InGa2AlAs4 (Pm), +1.6% uniaxial strain along [010] / GGA-PBEsol / average electron effective mass: 0.03 m_0
BiSbSeTe2, 2D form, +1.5% in-plane uniaxial strain perpendicular to the shortest lattice vector / r²SCAN / average electron effective mass: 0.11 m_0
SrCaZr2O6 (P4/mmm), on the lattice of SrCaTi2O6 / GGA-PBEsol / average electron effective mass: 0.43 m_0
ScNbO4 (P21) / PBEsol+U (remark: doubtful) / average electron effective mass: 2.37 m_0
TiSiO4 (I41md) / GGA-PBEsol / average electron effective mass: 1.87 m_0
CdMg3O4 (P3m1), strained +5.4% in shear between [0001] and [11-20] / GGA-PBE / average electron effective mass: 0.33 m_0
CdBeF4 (Cmmm) / PBE+U / average electron effective mass: 0.52 m_0
BaCa3Al2Nb2O12 (I4mm) / GGA-PBEsol (remark: doubtful) / average electron effective mass: 0.40 m_0
BaSrHfSnO6 (P4/n) / GGA-PBEsol / average electron effective mass: 0.36 m_0
Sc2InGa2N5 (R-3m) / GGA-PBE / average electron effective mass: 0.43 m_0
LiAuO2 (C2/c) / GGA-PBEsol / average electron effective mass: 0.94 m_0
ZnCd2WN4 (Pc), (001) plane strained biaxially by -0.75% / GGA-PBE / average electron effective mass: 0.77 m_0
Zr3SiO8 (C2/m) / mBJ / average electron effective mass: 0.84 m_0
cubic perovskite AlBiO3 (Pm-3m) / vdW-DF / average electron effective mass: 0.21 m_0
SnGeSi2O8 (P3), P = 6 GPa / GGA-PBE / average electron effective mass: 0.50 m_0
CaCdF4 (P4/mmm), (100) plane strained biaxially by -1.6% / revPBE / average electron effective mass: 0.53 m_0
W2MoO9 (Cmmm) / GGA-PBE (remark: doubtful: the gap is so narrow that the bands may be inverted) / average electron effective mass: 0.23 m_0
Sr2HfTiO6 (Pmm2), strained +3% in shear between [010] and [100] / GGA-PBEsol / average electron effective mass: 1.50 m_0
Cu2InGaO4 (C2/m), P = 5 GPa / r²SCAN / average electron effective mass: 0.48 m_0
Ge3Si3N8 (P-6), (0001) plane strained biaxially by +3.6% / GGA-PBE / average electron effective mass: 0.32 m_0
LaScAl2O6 (Fm-3m) / r²SCAN / average electron effective mass: 0.79 m_0
BiIn2GaO6 (R3) / GGA-PBE / average electron effective mass: 0.54 m_0
NbOCl3 (P42/mnm), P = 1.5 GPa / rev-vdW-DF2 / average electron effective mass: 1.05 m_0
Rb2NiF6 (Fm-3m), (001) plane strained biaxially by +1% / GGA-PBEsol (remark: doubtful) / average electron effective mass: 3.30 m_0